Within MACE-MPA-0+D3(BJ) (machine-learned potential), ordered Si0.5Ge0.5O2 (#113) is found to have a formation energy of -2.39 eV/atom.

Within PET-OMat-S (machine-learned potential), the Mn-Fe-Pd compound MnFePd2 (#119) (remark: not the ground state) is found to have a shear modulus (Hill average) of 44.80 GPa, a Young's modulus (Hill average) of 119.6 GPa, an elastic constant C11 of 169.9 GPa, an elastic constant C12 of 145.0 GPa, an elastic constant C13 of 86.99 GPa and an elastic constant C33 of 138.5 GPa.

Within PBEsol, willemite-II Si3N4 is found to have a shear modulus (Hill average) of 145.7 GPa, a Young's modulus (Hill average) of 368.5 GPa, an elastic constant C11 of 373.3 GPa, an elastic constant C12 of 204.0 GPa and an elastic constant C44 of 209.6 GPa. In the lab, Si3N4 (P63/m) shows a Young's modulus of 320 GPa (ceramic, hot-pressed, 0% open porosity). In the lab, Si3N4 (phase not stated) shows a shear modulus of 123 GPa (ceramic, hot-pressed).

Cu3PBi (P-6m2) was studied in PET-MAD-S 1.6 (machine-learned potential) (remark: without LO-TO splitting), where its highest zone-center phonon equals 470 cm-1.

Within HSE06@PBE, ordered Mg0.75Zn0.25O (#187) is found to have a computed band gap of 4.15 eV.

Within PBE, the cesium tin fluoride CsSnF3 (#221) is found to have a formation energy of -2.44 eV/atom.

Within PET-OMAD-S (machine-learned potential), the Nb-W-Mo compound NbW2Mo (#6) is found to have an energy relative to the P2/m order of -0.820 meV/atom.

the magnesium tin arsenide Mg2Sn2As3 (#160) (biaxially strained by -3% in the (10-10) plane) was studied in PBE, where its density of states within about 0.2 eV of the Fermi level equals 0.327 states/eV per atom, its energy relative to the unstrained cell equals 11.15 meV/atom and its mean in-plane stress, positive in tension equals -2.653 GPa.

Mg2NiRhO5 (Cc) was studied in PBE+U, where its lattice constant a equals 14.86 Å, its lattice constant b equals 5.288 Å, its lattice constant c equals 5.416 Å and its β of the conventional cell equals 110.5 °.

Within PBE, a sheet of CoC2N2S2 (+6% uniaxial strain in its plane, at right angles to a shortest lattice vector, other dimensions held) (remark: without LO-TO splitting) is found to have a highest zone-center phonon of 2060 cm-1.

the indium gallium aluminum nitride In2GaAlN4 (#8) (biaxially strained by +0.8% in the (001) plane) was studied in PBEsol, where its lattice constant a equals 12.43 Å, its lattice constant b equals 3.353 Å, its lattice constant c equals 11.57 Å, its density equals 6.023 g/cm³, its mean distance to the nearest neighbour equals 1.981 Å and its shortest distance from N to its first shell of neighbours equals 1.878 Å.

InGa3Se2S2 (#156) (1.5 GPa) was studied in PBE+D3(BJ), where its change in volume equals -4.157 %.

Within PBE, SnSi2Ge3 (I-4m2) (+1% biaxial strain in the (001) plane) (remark: without LO-TO splitting) is found to have a highest zone-center phonon of 366 cm-1.

Within PBE, the chromium tungsten oxide CrWO2 (#174) is found to have a formation energy of -0.76 eV/atom.

Within SevenNet-l3i5 (machine-learned potential), the cesium sodium aluminum chloride Cs2NaAlCl6 (#225) (biaxially strained by -2% in the (001) plane) is found to have an energy relative to the unstrained cell of 2.701 meV/atom and a mean in-plane stress, positive in tension of -0.791 GPa.

the hafnium titanium zirconium oxide HfTiZr2O8 (#111) was studied in PET-OMAD-S (machine-learned potential), where its volume equals 10.7 Å³/atom.

the Mn-Fe-Pd-Pt compound MnFe3Pd2Pt2 (#99) (uniaxial strain ∥ [001]: -3.6%) was studied in PBE, where its magnetic moment equals 1.79 μB/atom.

Within HSE06@PBE, GeF2 (P41212) is found to have a computed smallest direct gap of 5.521 eV.

rhombohedral BaTiO3 (biaxially strained by -1% in the (0001) plane) was studied in HSE06, where its computed smallest direct gap equals 3.975 eV. In experiments on unstrained BaTiO3 (tetragonal, P4mm), the smallest direct gap is 3.05 eV (single crystal, 298 K, from k^2 extrapolation, optical absorption edge).

ordered Mg0.25Cd0.75 (#187) was studied in PET-OMat-S (machine-learned potential), where its formation energy equals -0.03 eV/atom. When Cd3Mg (P63/mmc) is measured, the formation enthalpy is -20.8 kJ/mol (298 K).

Within PBE, the scandium thallium germanide ScTlGe (#216) (remark: doubtful: the cell is unstable against strain in DFT) is found to have an elastic constant C11 of 14.85 GPa, an elastic constant C12 of 62.50 GPa and an elastic constant C44 of -26.80 GPa.

the lead zinc sulfide PbZn4S5 (#119) was studied in PET-MAD-S 1.6 (machine-learned potential), where its formation energy equals -0.86 eV/atom.

KInClBr (P4mm) was studied in HSE06@PBE, where its computed band gap equals 3.29 eV.

Within SevenNet-l3i5 (machine-learned potential), Sc2AlPAs2 (#187) (remark: doubtful: it relaxed to a cell whose proportions differ from the given one's by over 8%) is found to have a formation energy of -0.66 eV/atom.